Simulation summary

Ge_2Si≡Ge• centre near the interface of SiO2 on relaxed Si0.25Ge0.75(001), 0.5 Å into the Si0.25Ge0.75 from interface 2, total charge 0, reaction: Ge• + NH3 → Ge-NH2 + H by LC-ωPBE (remark: one path at one site in one model; the bonds that change differ from those named; the released atom ends up bonded, not free; an end point may not be fully relaxed; the reactants have a lower arrangement; not checked against measurements) => E_IS − E(DB⁰) − E(NH3, gas) 0.40 eV
Ge DB backed by three Ge atoms near the Ge(001)/GeO2 interface, 0.9 Å into the Ge from interface 1, total charge 0, reaction: among the atoms of Ge• + NH3, a step that breaks Ge-Ge and N-H and forms Ge-H and Ge-N by hybrid DFT (HSE06) (remark: one path at one site in one model; an end point may not be fully relaxed; may include a change elsewhere in the stack; not checked against measurements) => E_IS − E(DB⁰) − E(NH3, gas) -0.22 eV